Q: What does r2SCAN+rVV10 give for the (101) facet of In<sub>2</sub>Ni<sub>4</sub>Sr (I4/mcm) (5.5 Å slab)?
A: The work function is 3.4 eV.